DFT results

Crystal, Symmetry, Case, Method, Remark, "Sc-rich equilibrium activation enthalpy of diffusion via V_Sc, with its most stable site as the zero of energy [eV]", "Activation energy for Sc-vacancy-mediated diffusion at equilibrium under Al-rich conditions, referenced to the most stable site [eV]"
AlSc, "Pm3̄m, #221", "Ta dissolved, chemical-potential range limited by precipitation of the pure elements or by vacancies forming spontaneously, without other compounds as competing phases", r²SCAN, this method missed its lab check, 4.72, 1.94